Compound	Symmetry	System	Functional	Remark	Result
gaseous RhCp2⁻	-	triplet, anion of: bis(cyclopentadienyl)rhodium	r2SCAN-D4//ωB97X-D3(BJ)	the singlet is spin-contaminated, so the true gap is probably about twice this	electronic energy of the singlet relative to the triplet 0.20 eV
rutile TiO2 with 1 Be substituting for Ti and 1 Be interstitial per 8 formula units	-	space group P1, fully optimized lattice, most stable atomic arrangement found	r2SCAN+rVV10	not checked against measurements; the rutile cell is partly reconstructed	effective coordination number of Be 3.8; largest displacement of O from its ideal site 0.31 Å
Os	P63/mmc	Co on Os's site	PBEsol on r2SCAN geometries	not checked against measurements	solution energy (against bulk Co) 0.44 eV
the gas-phase reaction In(NEtMe)3 + NH3 → In(NH2)(NEtMe)2 + HNEtMe	-	-	CCSD(T)//PBE0-D3(BJ)	not checked against measurements; the saddle lies below the separated products; the reactants first form a complex; the barrier from the reactants' complex may be much higher	activation enthalpy at 298 K (one step, from separated reactants) -30.2 kJ/mol
Pt(111) with 5.6 Cl per nm² on its terrace	-	etch step *PtCl2 + *Cl → PtCl3(g) (the Pt is an adatom, and takes Cl from the terrace), 1.07 nm² cell	transition-state theory on rev-vdW-DF2//r2SCAN+rVV10	not checked against measurements; its electronic state is in doubt; the products lie above the transition state	log10 of the rate constant of crossing the barrier in s⁻¹ (25 °C) 5.2; log10 of the rate constant of crossing the barrier in s⁻¹ (250 °C) 8.3; log10 of the rate constant of crossing the barrier in s⁻¹ (600 °C) 9.9
non-crystalline Ga-Zn oxide of metal composition Ga:Zn = 1:2	-	interstitial H (charge 0; as H on metal; nearest metals Zn at 1.6 Å, Zn at 1.7 Å, Ga at 2.6 Å, Zn at 2.7 Å and Zn at 2.9 Å)	HSE06 on r2SCAN geometries	not checked against measurements; a learned potential made the glass; the structure isn't a minimum in HSE06; this form is never the stable one in HSE06	standard deviation of the whole ESR pattern from In, Ga and H hyperfine splittings 7.7 mT; standard deviation of the whole ESR pattern from In, Ga and H hyperfine splittings (without the nucleus that adds most) 1.1 mT; participation ratio of the spin (as a share of a cell of about 160 atoms) 0.045
wurtzite CdS	P6_3mc	substitutional Zr on the Cd site	DD-RSH-CAM	-	distance from the Zr atom to its nearest neighbour, S (charge +2) 2.42 Å; displacement of the Zr atom from the lattice site (charge +2) 0.04 Å; distance from the Zr atom to its nearest neighbour, S (charge +1) 2.48 Å; displacement of the Zr atom from the lattice site (charge +1) 0.06 Å
a regular Si-Si bond with added 2 H near the interface of SiO2 on Si(001) (model 2)	-	1.9 Å into the Si from interface 1	TASK	one site in one model; one charge is only metastable; the defect moves or rebonds away from this site; the same calculation in HSE06 missed its lab check	transition level above valence band of Si (+2/0) -1.16 eV; transition level above valence band of Si (+1/0) -2.41 eV